First-principles data

We ran r2SCAN on Sc2FeCoGa4 [Pm] and found that its mean atoms-in-molecules (AIM) basin volume for Sc is 11.4 Å^3, its mean atoms-in-molecules (AIM) basin volume for Fe is 15.7 Å^3, its mean atoms-in-molecules (AIM) basin volume for Co is 15.8 Å^3 and its mean atoms-in-molecules (AIM) basin volume for Ga is 17.9 Å^3.